{"formula": "vitreous InGaZnO4", "case": "one Kr atom, at one cell's lowest site, centred 2.12 Å from the nearest atom of the undisturbed glass, closest contact Kr to Zn 2.74 Å", "xc": "rev-vdW-DF2 on r2SCAN+rVV10 geometries", "remark": "not checked against measurements; a learned potential made the glass; bonds of the glass change", "binding energy of the dissolved species in the host (free gas as zero, negative if bound) [eV]": 1.30}
{"formula": "zinc blende AlN co-doped with 25% Mg and 25% Hf on the cation sites", "case": "stress-free, one quasi-random Al24Mg12Hf12N48 cell", "xc": "HSE06 on r2SCAN+rVV10 geometries", "remark": "not checked against measurements", "valence band edge relative to the wurtzite VBM, with levels aligned at the anions [eV]": -0.56, "ΔE_c relative to wurtzite (anion-aligned) [eV]": -0.43}
{"formula": "the reaction MoO2Cl2* + SiI3* → MoO2Cl* + SiClI3* on Si-terminated hexagonal MoSi2(10-11)", "xc": "harmonic transition-state theory on rev-vdW-DF2", "remark": "this method missed its lab check on barriers; the surface itself rearranges; an adsorbate has partly split; a lower path, on which other bonds change too, may exist", "log₁₀(k_1/s⁻¹), forward step, per site with θ = 1 for each adsorbed reactant, T = 200 °C": -11.4, "log₁₀(k_1/s⁻¹), forward step, per site with θ = 1 for each adsorbed reactant, T = 300 °C": -7.1, "log₁₀(k_1/s⁻¹), forward step, per site with θ = 1 for each adsorbed reactant, T = 400 °C": -4.1}
{"formula": "amorphous In-Ga-Zn-O (In:Ga:Zn = 3:1:1)", "case": "In atom (bonded to 5 O and 1 H; to 6 O without the defect; 1.98 Å from the defect) at an O vacancy holding one H (charge +1; as H on metal; the missing O was bonded to 3 In; nearest metals In at 2.0 Å, In at 2.1 Å, In at 2.3 Å, Zn at 2.8 Å and Ga at 3.3 Å)", "xc": "r2SCAN", "remark": "not checked against measurements; a learned potential made the glass; includes a lasting rearrangement of the glass; without the cell's charged background, about 0.2 eV higher per unit of positive charge; with the core hole its sign may differ", "initial-state In 1s binding energy relative to the average for indium in the defect-free film [eV]": 0.12, "initial-state In 1s core-level binding energy shift relative to the same atom in the defect-free structure [eV]": 0.41}
{"formula": "a-InGaO (In:Ga = 2:1)", "case": "O atom (bonded to 3 In and 1 Ga at 1.96 to 2.28 Å), defect-free, quenched sample 4", "xc": "LAK on r2SCAN geometries", "remark": "such values missed their lab check; a learned potential made the glass", "C_Q (e²qQ/h) of ¹⁷O [MHz]": -2.12}
{"formula": "gaseous La(allyl)3", "case": "name: tris(allyl)lanthanum", "xc": "r2SCAN-D4//ωB97X-D3(BJ)", "remark": "not checked against measurements", "IE_v [eV]": 6.80, "adiabatic ionisation energy [eV]": 6.67, "adiabatic EA [eV]": 0.47, "vertical detachment energy (VDE) of the anion [eV]": 0.56}
{"formula": "HfZrO4", "sg": "Pc, monoclinic", "case": "W_Hf-Ga_Hf pair, polar orthorhombic phase, Hf and Zr in alternate (001) planes, charge -1, spin 1, about C1 symmetry, nucleus: O with 1 Ga at 2.07 Å, 1 W at 2.17 Å and 2 Zr at 2.17 to 2.31 Å, 2.17 Å from the atom with the most spin", "xc": "HSE06", "smallest-magnitude principal value of the ¹⁷O hyperfine tensor [MHz]": 0.42, "principal component of A(¹⁷O) with the second-largest magnitude [MHz]": 2.17, "¹⁷O principal hyperfine coupling constant (largest in magnitude) [MHz]": -5.74, "core-polarization contribution to the ¹⁷O isotropic hyperfine coupling constant [MHz]": 0.81}
{"formula": "BN", "sg": "F-43m, cubic", "case": "point defect Ni_B, charge -1, spin 1, about Cs symmetry, nucleus: Ni with 4 N at 1.81 to 1.82 Å, part of the defect and with the most spin", "xc": "HSE06", "remark": "transition-metal guests' couplings missed their lab check; the orbital term is left out, and may be large", "dipolar hyperfine parameter T for ⁶¹Ni (A_∥ = A_iso + 2T) [MHz]": 20.4}
{"formula": "bond-breaking step H2O* → OH* + hydrogen adatom on molybdenum (110) with a preadsorbed PF3 density of 3.6 nm⁻²", "case": "1.12 nm² cell", "xc": "harmonic transition-state theory on rev-vdW-DF2", "remark": "this method missed its lab check on clean surfaces' barriers; any barrier to entering the layer is left out", "log₁₀ of the reaction probability per gas-surface collision at 300 °C, without blocking by the layer": 0.0}
{"formula": "mono-Br-terminated Ge(100)-(2×1) (one Br bonded to each dimer atom)", "case": "etch step (*Ge)2GeBr2 + F(g) → (*Ge)GeBr2F + *Ge• (F• breaking the Ge-Ge back bond; once the site has reacted with 1 Br2), 1.28 nm² cell", "xc": "HSE06-D3(BJ)//r2SCAN+rVV10", "remark": "not checked against measurements; includes the strain of a crowded layer; its electronic state is in doubt; one ligand starts as a bridge to another atom; other bonds change too", "ΔE_rxn (separated reactants → product) [eV]": -3.81}
{"formula": "hydroxyl-covered monoclinic HfO2(-111) with OH densities of 2.3 nm⁻² (terminal) and 2.3 nm⁻² (bridging)", "case": "surface Hf atom (bonded to 5 O, and to S of the adsorbate; 1.6 Å below the adsorbate-free surface's top heavy atom) beside adsorbed atomic S, coverage 0.76 per nm²", "xc": "r2SCAN ΔSCF on r2SCAN+rVV10 geometries", "remark": "its lab check passed, but had no case like this; its calibration, in a metal, may not carry over; a bond of the surface opens; less sure for a transition metal in a compound", "Hf 4f7/2 binding energy (referenced to the vacuum level of the adsorbate-free surface, calibrated to one measured line) [eV]": 21.31}
{"formula": "unsupported 6-cation-layer (111) slab cleaved from ferroelectric o-ZrO2 (Pca21)", "case": "polar axis c, with 1 × (OH⁻ added on the positive face and H⁺ added on the negative face), doped with 1 La for Zr and 1 interstitial H per 46 Å² cell, dopants in the middle layers", "xc": "LDA on r2SCAN+rVV10 geometries", "remark": "not checked against measurements", "E_sol vs. La2O3 (hexagonal, consumed), H2O (consumed) and ZrO2 (monoclinic, released) [eV per La]": 0.001}